DFT results

Within SevenNet-0 (machine-learned potential), MgCd2ZnSe4 (space group R3m) is found to have an energy of formation of -0.79 eV/atom.

Ba5Nb4O15 (space group P-3m1) was studied in r2SCAN+D3(BJ), where its energy of formation equals -3.25 eV/atom.

Within GGA-PBEsol, Ti₄CoAg (space group No. 123) is found to have an energy of formation of -0.20 eV/atom.

CuHfO3 (space group R3c) was studied in SevenNet-l3i5 (machine-learned potential), where its energy of formation equals -2.23 eV/atom.

YSc₂In₂N₅ (space group No. 139) was studied in HSE, where its energy of formation equals -1.04 eV/atom.

Zr2Co2BiSb (space group P-4m2) (2 + 2 superlattice) was studied in PET-OMat-S (machine-learned potential), where its energy of formation equals -0.58 eV/atom.

Within optPBE-vdW, Ca₄TeSI₂ (space group No. 10) is found to have an energy of formation of -1.65 eV/atom.

Within LDA, HfTaMo₄ (space group No. 65) (remark: doubtful: it includes the strain energy of another functional's geometry) is found to have an energy of formation of -0.15 eV/atom.